First-principles data

## aqueous [WO<sub>2</sub>(C<sub>6</sub>H<sub>5</sub>O)(OH)(H<sub>2</sub>O)<sub>2</sub>] complex, distorted octahedral, singlet, ligand bound by 1 phenolic O; ligand, in any protonation state: phenolate
B3LYP-D4/C-PCM with no outer waters results
highest harmonic wavenumber: 3833 cm-1

## aqueous [B(C<sub>6</sub>H<sub>5</sub>O<sub>2</sub>)(OH)<sub>2</sub>] complex, trigonal planar, singlet, ligand bound by 1 phenolic O, protonated at phenolic O; ligand, in any protonation state: catecholate
B3LYP-D4/C-PCM with no outer waters results
highest harmonic wavenumber: 3808 cm-1

## [GeF<sub>2</sub>(OH)<sub>4</sub>]2− in water, octahedral coordination, spin singlet
B3LYP-D4/C-PCM with no outer waters results
highest harmonic wavenumber: 3812 cm-1

## [CeF3(H2O)5]+ in water, dodecahedral, S = 0
B3LYP-D4/C-PCM with no outer waters results
highest harmonic wavenumber: 3834 cm-1

## aqueous [AsO2(OH)2]⁻, tetrahedral, singlet
B3LYP-D4/C-PCM with no outer waters results
highest harmonic wavenumber: 3749 cm-1

## [Sn(C<sub>2</sub>O<sub>4</sub>)(OH)<sub>4</sub>]2− in water, octahedral, singlet, ligand bound by 2 carboxyl O; ligand, in any protonation state: oxalate
B3LYP-D4/C-PCM with no outer waters results
highest harmonic wavenumber: 3796 cm-1

## C<sub>4</sub>H<sub>14</sub>N<sub>3</sub>⁺ in aqueous solution, singlet, protonated at amine N; ligand, in any protonation state: diethylenetriamine
B3LYP-D4/C-PCM with no outer waters results
highest harmonic wavenumber: 3580 cm-1

## [MoO<sub>2</sub>F<sub>2</sub>(OH)<sub>2</sub>]3− in water, spin doublet, distorted octahedral coordination
B3LYP-D4/C-PCM with no outer waters results
highest harmonic wavenumber: 3801 cm-1

## [Ge(C<sub>4</sub>H<sub>3</sub>O<sub>6</sub>)(OH)<sub>3</sub>]2− in water, trigonal bipyramidal, singlet, ligand bound by 1 alcohol O and 1 carboxyl O, protonated at alcohol O; ligand, in any protonation state: L-tartrate
B3LYP-D4/C-PCM with no outer waters results
highest harmonic wavenumber: 3806 cm-1

## [Al(C<sub>4</sub>H<sub>2</sub>O<sub>4</sub>)(H<sub>2</sub>O)<sub>4</sub>]+ in water, octahedral, singlet, ligand bound by 2 carboxyl O; ligand, in any protonation state: maleate
B3LYP-D4/C-PCM with no outer waters results
highest harmonic wavenumber: 3812 cm-1

## [GaCl<sub>6</sub>]3− in water, octahedral coordination, spin singlet
B3LYP-D4/C-PCM with no outer waters results
highest harmonic wavenumber: 247 cm-1

## aqueous [Au(NO3)(H2O)3]²⁺, square planar, singlet, ligand bound by 1 O; ligand, in any protonation state: nitrate
B3LYP-D4/C-PCM with no outer waters results
highest harmonic wavenumber: 3690 cm-1

## [VO<sub>2</sub>(C<sub>4</sub>H<sub>4</sub>O<sub>6</sub>)(H<sub>2</sub>O)]- in aqueous media, distorted trigonal bipyramidal, singlet, ligand bound by 1 alcohol O and 1 carboxyl O, protonated at alcohol O and carboxyl O; ligand, in any protonation state: L-tartrate
B3LYP-D4/C-PCM with no outer waters results
highest harmonic wavenumber: 3809 cm-1

## [Pd(C<sub>2</sub>H<sub>3</sub>N<sub>3</sub>)(H<sub>2</sub>O)<sub>3</sub>]2+ in water, square planar, singlet, ligand bound by 1 ring N, protonated at ring N; ligand, in any protonation state: 1,2,4-triazole
B3LYP-D4/C-PCM with no outer waters results
highest harmonic wavenumber: 3774 cm-1

## aqueous [WOCl(OH)<sub>2</sub>(H<sub>2</sub>O)<sub>2</sub>] complex, spin doublet, distorted octahedral coordination
B3LYP-D4/C-PCM with no outer waters results
highest harmonic wavenumber: 3821 cm-1

## aqueous [Fe(C3H4N2)(H2O)5]²⁺, octahedral, quintet, ligand bound by 1 ring N, protonated at ring N; ligand, in any protonation state: pyrazole
B3LYP-D4/C-PCM with no outer waters results
highest harmonic wavenumber: 3833 cm-1

## aqueous [Ce(C<sub>6</sub>H<sub>5</sub>O<sub>7</sub>)(H<sub>2</sub>O)<sub>6</sub>] complex, capped square antiprismatic, doublet, ligand bound by 1 alcohol OH and 2 carboxyl O, protonated at coordinated alcohol O; ligand, in any protonation state: citrate
B3LYP-D4/C-PCM with no outer waters results
highest harmonic wavenumber: 3839 cm-1

## aqueous [Zr(SO<sub>3</sub>)(OH)<sub>2</sub>(H<sub>2</sub>O)<sub>4</sub>] complex, dodecahedral, singlet, ligand bound by 2 O; ligand, in any protonation state: sulfite
B3LYP-D4/C-PCM with no outer waters results
highest harmonic wavenumber: 3831 cm-1

## [TeO(HO<sub>2</sub>)<sub>3</sub>(OH)<sub>2</sub>]- in aqueous media, octahedral, singlet, ligand bound by 3 O, protonated at O ×3; ligand, in any protonation state: peroxide
B3LYP-D4/C-PCM with no outer waters results
highest harmonic wavenumber: 3731 cm-1

## aqueous [MoO(NH<sub>2</sub>OH)(OH)<sub>3</sub>] complex, distorted square pyramidal, doublet, ligand bound by 1 O on N, protonated at amine N; ligand, in any protonation state: hydroxylamine
B3LYP-D4/C-PCM with no outer waters results
highest harmonic wavenumber: 3775 cm-1

## [Ga(C<sub>2</sub>H<sub>4</sub>NO<sub>2</sub>)(H<sub>2</sub>O)<sub>4</sub>]2+ in water, octahedral, singlet, ligand bound by 1 amine N and 1 carboxyl O; ligand, in any protonation state: glycinate
B3LYP-D4/C-PCM with no outer waters results
highest harmonic wavenumber: 3794 cm-1

## [Cu(H<sub>3</sub>SiO<sub>4</sub>)(H<sub>2</sub>O)<sub>5</sub>]+ in water, octahedral, doublet, ligand bound by 1 O, protonated at O ×3; ligand, in any protonation state: silicate
B3LYP-D4/C-PCM with no outer waters results
highest harmonic wavenumber: 3844 cm-1

## [Sn(H<sub>2</sub>PO<sub>4</sub>)(H<sub>2</sub>O)<sub>4</sub>]+ in water, roughly square pyramidal, singlet, ligand bound by 1 phosphoryl O, protonated at phosphoryl O ×2; ligand, in any protonation state: phosphate
B3LYP-D4/C-PCM with no outer waters results
highest harmonic wavenumber: 3823 cm-1

## [Ga(H<sub>2</sub>P<sub>2</sub>O<sub>7</sub>)(H<sub>2</sub>O)<sub>4</sub>]+ in water, octahedral, singlet, ligand bound by 2 phosphoryl O, protonated at phosphoryl O ×2; ligand, in any protonation state: pyrophosphate
B3LYP-D4/C-PCM with no outer waters results
highest harmonic wavenumber: 3793 cm-1

## [WO<sub>2</sub>F<sub>3</sub>(OH)]2− in water, dist. oct., spin mult. 1
B3LYP-D4/C-PCM with no outer waters results
highest harmonic wavenumber: 3794 cm-1

## [Cu(C<sub>3</sub>H<sub>2</sub>O<sub>4</sub>)<sub>2</sub>(H<sub>2</sub>O)]2− in water, square pyramidal, doublet, ligand bound by 4 carboxyl O; ligand, in any protonation state: malonate
B3LYP-D4/C-PCM with no outer waters results
highest harmonic wavenumber: 3843 cm-1

## aqueous [Zr(C<sub>2</sub>H<sub>5</sub>O<sub>2</sub>)(OH)<sub>3</sub>(H<sub>2</sub>O)] complex, distorted octahedral, singlet, ligand bound by 1 alcohol O and 1 alcohol OH, protonated at coordinated alcohol O; ligand, in any protonation state: ethylene glycol
B3LYP-D4/C-PCM with no outer waters results
highest harmonic wavenumber: 3845 cm-1

## aqueous [NbO(O2)(OH)3(H2O)]²⁻, distorted pentagonal bipyramidal, singlet, ligand bound by 2 O; ligand, in any protonation state: peroxide
B3LYP-D4/C-PCM with no outer waters results
highest harmonic wavenumber: 3840 cm-1

## C<sub>5</sub>H<sub>11</sub>NO<sub>2</sub>S(aq), singlet, protonated at amine N; ligand, in any protonation state: L-methioninate
B3LYP-D4/C-PCM with no outer waters results
highest harmonic wavenumber: 3508 cm-1

## aqueous [Al(HO<sub>2</sub>)<sub>3</sub>(H<sub>2</sub>O)<sub>3</sub>] complex, octahedral, singlet, ligand bound by 3 O, protonated at O ×3; ligand, in any protonation state: peroxide
B3LYP-D4/C-PCM with no outer waters results
highest harmonic wavenumber: 3793 cm-1

## [In(C<sub>3</sub>H<sub>11</sub>N<sub>2</sub>)(OH)(H<sub>2</sub>O)<sub>4</sub>]3+ cation in aqueous media, octahedral, singlet, ligand bound by 1 amine N, protonated at amine N; ligand, in any protonation state: 1,3-diaminopropane
B3LYP-D4/C-PCM with no outer waters results
highest harmonic wavenumber: 3806 cm-1

## [WO(OH)3(H2O)2] in aqueous solution, distorted octahedral, S = 1/2
B3LYP-D4/C-PCM with no outer waters results
highest harmonic wavenumber: 3831 cm-1